Simulation summary

Crystal; Symmetry; System; Functional; Remark; Result; observed
Br2 Co1 S2 V1; -; free-standing 2D crystal, +1.5% biaxial strain in its plane; PET-OMat-S (machine-learned potential); -; "E_strain 2.915 meV atom⁻¹; mean in-plane stress (σ_xx + σ_yy)/2 (negative in compression) 1.160 N/m"; -
indium fluoride; Pm-3m, #221; -; LDA+SOC; doubtful: it includes the strain energy of another functional's geometry; E_f -2.6 eV/atom; InF3 (R-3c): formation enthalpy = -1189.9 kJ/mol (298 K)
H4 Mg3 O5; P-3m1, #164; +2.4% uniaxial strain along [1-100], other dimensions held; PBEsol+D3; -; hole effective mass m_h* harmonically averaged over directions 1.186 m_e; -
Hf2 N3 Ti1; Immm, #71; -; PBEsol; -; average volume per atom 11 Å3/atom; -
rock-salt InN; Fm-3m; -; PET-OMat-S (machine-learned potential); -; "v_L (polycrystal) 5.758 km s⁻¹; v_t (polycrystal) 3.326 km s⁻¹; Debye temperature derived from elastic moduli 466.4 K"; InN (P63mc): Debye temperature = 674 K (300 K)
Al3BN4; P3m1; -; LDA; -; calculated direct band gap 4.730 eV; -
WMoGe2Si2; Cm; -; PBE; -; "distance from molybdenum to the closest atom in its first coordination shell 2.596 angstrom; distance from molybdenum to the furthest atom in its first coordination sphere 2.758 angstrom"; -
La1 Mn1 Si2; Cmcm, #63; +2% biaxial strain in the (010) plane, other dimensions held; PBE; -; calculated bandgap energy 0.0 eV; -